We ran PBE against the same mixture on CsBaInTe3 (Cmcm) (compare: mixture) and found that its E(compound) − E(competing-phase mixture) in DFT-PBE is 15 meV atom⁻¹.